AuCu3I4 (P-43m); PBEsol+SOC; electron band mass: 0.09 m_e
KNaIn2I2Br2 (P2/m); PET-OMAD-S (machine-learned potential); Hill-averaged shear modulus GH: 6.96 GPa; polycrystalline Young's modulus (Hill): 18.34 GPa; maximum phonon frequency at Γ (simulation cell): 146.2 1/cm; Poisson's ratio from the Hill-averaged bulk and shear moduli: 0.317; isotropic aggregate VP: 2.527 km s⁻¹; transverse wave speed cT in a polycrystalline solid: 1.309 km s⁻¹
CoNiTa4 (I422), +1.5% uniaxial strain along [001], other dimensions held; PBEsol; min. optical phonon freq. at Γ (imag. as negative): 67.69 1/cm
AsBiSe (C2/m), at 1 GPa; MACE-MPA-0+D3(BJ) (machine-learned potential); volume per atom: 26 Å³/atom
Au2CsK2P2Rb (Pm), +2% biaxial strain in the (001) plane, other dimensions held; PET-MAD-S 1.6 (machine-learned potential); min. optical phonon freq. at Γ (imag. as negative): 35.43 1/cm
Ca2LaO6Ta (C2/m); PBEsol; transverse wave speed cT in a polycrystalline solid: 2.992 km s⁻¹; Debye temperature from elastic wave velocities: 413.6 K
KNbS2 (P-6m2); MGGAC (remark: doubtful); electron band mass: 0.50 m_e
MoNbS3Se (P3m1); SCAN+rVV10; density of states within about 0.2 eV of the Fermi energy: 0.474 states/eV per atom